First-principles data

At the vdW-DF3-opt2 level, Cd2SCl2 (P-3m1, trigonal) shows a calculated lowest direct band-gap energy E_dir of 1.815 eV.
According to SCAN+rVV10, Ag2ZnSiS4 (Pmn21, orthorhombic) has a calculated lowest direct band-gap energy E_dir of 1.758 eV. Experiment gives Ag2ZnSiS4 (Pc) an optical gap of 3.28 eV.
According to DFT (PBEsol), SrSiAs2 (I-42d, tetragonal) has a calculated lowest direct band-gap energy E_dir of 0.788 eV.
At the r²SCAN+D3(BJ) level, GaAsSiTe (P3m1, trigonal) shows a calculated lowest direct band-gap energy E_dir of 0.479 eV.
According to PBEsol+SOC, NaLaS2 (R-3m) has a calculated lowest direct band-gap energy E_dir of 2.819 eV.
At the HSE06 hybrid DFT level, MgZn4S3Te2 (R3m, rhombohedral) shows a calculated lowest direct band-gap energy E_dir of 1.273 eV and a directional harmonic mean hole mass ⟨1/mh*⟩⁻¹ of 0.396 m₀.
At the HSE06 hybrid DFT level, Ga2Sc2AlN5 (R3m) shows a calculated lowest direct band-gap energy E_dir of 2.584 eV and a directional harmonic mean hole mass ⟨1/mh*⟩⁻¹ of 0.686 m₀.
At the evGW0@r²SCAN level, Ti3SeS5 (R3, rhombohedral) (lattice parameters set to Zr3SeS5 values) shows a calculated lowest direct band-gap energy E_dir of 1.542 eV.
At the HSE06 hybrid DFT level, chalcopyrite silver indium telluride (+2.25% [110] uniaxial strain) shows a calculated lowest direct band-gap energy E_dir of 0.954 eV, an energy relative to the unstrained structure of 2.123 meV atom⁻¹ and a uniaxial stress σ (positive in tension) of 0.886 GPa. As measured, unstrained AgInTe2 (I-42d) has a smallest direct gap of 1.12 eV (300 K, absorption).
According to HSE06 hybrid DFT, SrO (P63/mmc) (started as wurtzite) has a calculated lowest direct band-gap energy E_dir of 3.931 eV. As measured, SrO (NaCl structure, Fm-3m) has a smallest direct gap of 5.79 eV (2 K, at X).
At the SG4 level, KO (potassium peroxide) (P-6m2, hexagonal) shows a calculated lowest direct band-gap energy E_dir of 2.262 eV.
At the DFT-LDA level, brownmillerite Sr2In2O5 (Ima2) (-2.4% biaxial strain in the (100) plane) shows a calculated lowest direct band-gap energy E_dir of 0.804 eV.
According to PBEsol+D3, MgAs2 (I4122) has a calculated lowest direct band-gap energy E_dir of 0.702 eV.
According to HSE06 hybrid DFT, RbAu3Te2 (P-3m1, trigonal) (remark: doubtful: two programs disagree under PBEsol) has a calculated lowest direct band-gap energy E_dir of 2.793 eV.
According to vdW-DF3-opt1, CdSiF6 (R-3, rhombohedral) (+2% (10-10) biaxial strain) has a calculated lowest direct band-gap energy E_dir of 4.982 eV.
According to HSE06 hybrid DFT, Cu2CrS4 (I-42m, tetragonal) has a calculated lowest direct band-gap energy E_dir of 1.439 eV.